compound  space group  method  result  experiment
MoTlO₂F₃  #74  HSE  calculated minimum direct energy gap 4.49 eV; calculated Eg^SOC 4.31 eV; calculated minimum direct band gap with spin-orbit coupling 4.45 eV  -
Mg₅Sn₂ intermetallic  #63  r²SCAN  ⟨q_Bader⟩(Mg) 1.18 e; ⟨q_Bader⟩(Sn) -2.96 e  -
yttrium copper oxide YCu₂O₄  #15  HSE  calculated bandgap energy 1.84 eV  -
Rb2NaGdF6  Fm-3m  r²SCAN  shear modulus μ 21.3 GPa; E 54.2 GPa; Poisson's ratio 0.27; ρ 4.37 g/cc; inverse volume compressibility 39.9 GPa; universal elastic anisotropy index 0.44  -
NiPt intermetallic  #1  r²SCAN  magnetization 0.54 T; spin polarization P at the Fermi energy -62 %  NiPt (disordered, Fm-3m): saturation moment per atom 0.25 μB (disordered, vibrating sample magnetometer)
RbTlB₂H₈  #166  r2SCAN shifted to the HSE06 gap + spin-orbit coupling  threshold energy for direct absorption of 1 per micrometer 5.22 eV; calculated absorption onset energy minus bandgap 0.04 eV; threshold energy for direct absorption of 10 per micrometer 5.51 eV; absorption coefficient at 589 nm from direct transitions 0.00 per μm; maximum theoretical PV efficiency for a 0.5-micrometer-thick absorber (direct absorption only) 0.0 %  -
MoPt₅Zn₄ intermetallic  #123  r²SCAN  interband part of Im ε(ω) at a photon energy of 0.5 eV 71; interband part of Im ε(ω) at a photon energy of 0.75 eV 55; interband part of Im ε(ω) at a photon energy of 1 eV 50; interband part of Im ε(ω) at a photon energy of 1.25 eV 31; interband part of Im ε(ω) at a photon energy of 1.5 eV 27; interband part of Im ε(ω) at a photon energy of 2 eV 20  -
YZn₆Ga₂ intermetallic  #123  r²SCAN  width of the photon-energy range with hyperbolic dispersion 0.00 eV; mean interband ε″ (800–2500 nm) 47  -
BaGeO₄H₂  #9  r²SCAN  atomic volume 13.1 A^3/atom  -
KSrYWO6  F-43m  r2SCAN + spin-orbit coupling  split-off energy Δso 0.018 eV; spin splitting ΔEVB 0.00 meV; spin splitting of the conduction band 0.00 meV  -
potassium thallium neptunium chloride K₂TlNpCl₆  #14  r2SCAN+rVV10  magnetization M 0.40 μB per atom  -
Fe₂Pt intermetallic  #141  r²SCAN  magnetization 1.85 T; spin polarization P at the Fermi energy -60 %  -
niobium pentafluoride  #26  r2SCAN+rVV10  energy above the convex hull 28 meV atom⁻¹; atomization energy per atom 5.20 eV atom⁻¹; ρ 3.20 g/cc  NbF5 (monoclinic, C2/m): density 3.54 g/cm³ (single crystal)
V₁₂MoAu₃ intermetallic  #47  r²SCAN  atomic volume 14.3 A^3/atom  -
NaK₂AsO₄  #11  r2SCAN shifted to the HSE06 gap  static refractive index n(0) 1.58; clamped-ion dielectric permittivity ε(∞) 2.50; refractive index at 589 nm 1.60; long-wavelength refractive-index anisotropy 0.019; birefringence (λ = 589 nm) 0.020; constringence 54  -
cesium potassium indium antimonide Cs₂KInSb₂  #72  r2SCAN+rVV10  electron effective mass m* 0.73 m_e  -